Calculated properties

| crystal | space group | system | theory | result |
|---|---|---|---|---|
| Ge2Sn4Se5Te | P3m1 | - | MACE-MPA-0 (machine-learned potential) | compression modulus 22 GPa |
| Cu2VS4 | P-42m | +1.6% biaxial strain in the (001) plane | mBEEF | density of electronic states g(E) within roughly 0.2 eV on either side of the Fermi level 0.797 states/eV per atom |